First-principles data

crystal & functional & remark & result \\
\hline
adatom of H on free-standing monolayer WS2 (2H) under 2% biaxial tension & r2SCAN+rVV10 & not checked against measurements & formation energy for charge state q = 0, with H$_2$ gas as the source 1.82 eV \\
Co_S in free-standing monolayer 2H-MoS$_2$ & HSE06 & a hybrid suits the metal reservoir poorly; not checked against measurements & formation energy when neutral (from hcp Co and α-S) 3.31 eV \\
H substitutional at the S site of freestanding single-layer 1T-PtS$_2$ & r2SCAN+rVV10 & a lower bound, as the guest's own compounds aren't counted; not checked against measurements & formation energy at q = 0 under platinum-rich conditions with H$_2$ gas as the hydrogen source 1.45 eV; formation energy at q = 0 under sulfur-rich conditions with H$_2$ gas as the hydrogen source 2.00 eV \\
Ag_W in free-standing monolayer 2H-WSe$_2$ & rev-vdW-DF2 & not checked against measurements & neutral formation energy relative to fcc Ag and bcc W 5.26 eV \\
Mg_Ga in free-standing monolayer GaS & HSE06 & not checked against measurements & formation energy when neutral (from hcp Mg and solid Ga) 0.22 eV \\
Ru on Mo's site in free-standing monolayer 2H-MoTe2 & r2SCAN+rVV10 & not checked against measurements & formation energy for charge state q = 0, with μ_Ru from hexagonal close-packed Ru and μ_Mo from body-centered cubic Mo 1.16 eV \\
Mn on Hf's site in free-standing monolayer 1T-HfS2 & HSE06 & a hybrid suits the metal reservoir poorly; not checked against measurements & formation energy when neutral (from α-Mn and hcp Hf) 3.81 eV \\
Br substitutional at the Se site of freestanding single-layer 1T-ZrSe$_2$ & rev-vdW-DF2 & depends on the cell's size; not checked against measurements & neutral defect formation energy (solid bromine and solid selenium references) -0.32 eV \\
Ge_Ga in free-standing monolayer GaSe & HSE06 & not checked against measurements & formation energy when neutral (from diamond-structure Ge and solid Ga) 2.04 eV \\
V_Mo+H_ad defect complex in freestanding 2H-MoSe$_2$ (monolayer) & rev-vdW-DF2 & not checked against measurements & formation energy when neutral (from H2 gas and bcc Mo) 5.58 eV \\
Be substitutional at the Sn site of freestanding single-layer 1T-SnS$_2$ & r2SCAN+rVV10 & not checked against measurements & formation energy when neutral (from hcp Be and α-Sn) 1.21 eV \\
Br on Te's site in free-standing monolayer GaTe & rev-vdW-DF2 & not checked against measurements & neutral defect formation energy (solid bromine and solid tellurium references) 0.61 eV \\
Cr on Hf's site in free-standing monolayer 1T-HfSe2 & HSE06 & depends on the cell's size; a hybrid suits the metal reservoir poorly; a lower bound, as the guest's own compounds aren't counted; not checked against measurements & formation energy of the neutral defect under Hf-rich conditions, with μ_Cr referenced to bcc Cr 3.00 eV; formation energy of the neutral defect under Se-rich conditions, with μ_Cr referenced to bcc Cr -1.65 eV \\
Sn_S point defect in unsupported puckered 2D SnS & HSE06 & not checked against measurements & formation energy when neutral (from α-Sn and α-S) 2.66 eV; neutral-state formation energy at the Sn-rich chemical potential limit 1.84 eV; neutral-state formation energy at the S-rich chemical potential limit 3.48 eV \\
O substitutional at the S site of freestanding single-layer 1T-ZrS$_2$ & rev-vdW-DF2 & not checked against measurements & neutral formation energy from O$_2$ gas and α-S -2.52 eV \\
Sb on N's site in free-standing monolayer h-BN & r2SCAN+rVV10 & depends on the cell's size; a lower bound, as the guest's own compounds aren't counted; not checked against measurements & formation energy of the neutral defect (B-rich, Sb from solid Sb) 3.75 eV; formation energy of the neutral defect (N-rich, Sb from solid Sb) 6.44 eV \\